Formula; Space group; Case; Method; Remark; Result
monoclinic BaAu2Sb2; P21/m; crystal structure from r2SCAN, cell edges b, a, c in order of increasing length; LAK; without dispersion, so weakly bound layers or chains may lie too far apart; resistivity times electron mean free path (same λ for all states, from the directional mean of the conductivity) 23.5 ×10⁻¹⁶ Ω m²
IrTe2; C2/m; r2SCAN structure, axes b < c < a; r2SCAN; -; resistivity times electron mean free path (same λ for all states, from the directional mean of the conductivity) 57.3 ×10⁻¹⁶ Ω m²
Au3Zn (R2); -; r2SCAN-optimized geometry, lattice parameters a > b > c; LAK; -; "a-axis ρ₀λ figure of merit in the constant-mean-free-path approximation 17.7 ×10⁻¹⁶ Ω m²; resistivity–mean free path product for transport along b, constant-λ approximation 15.9 ×10⁻¹⁶ Ω m²; c-axis ρ₀λ figure of merit in the constant-mean-free-path approximation 16.5 ×10⁻¹⁶ Ω m²; resistivity times electron mean free path (same λ for all states, from the directional mean of the conductivity) 16.7 ×10⁻¹⁶ Ω m²"
C15 LuIr2; -; r2SCAN-optimized geometry; PBEsol; -; ρ₀λ product (constant mean free path approximation) 22.2 ×10⁻¹⁶ Ω m²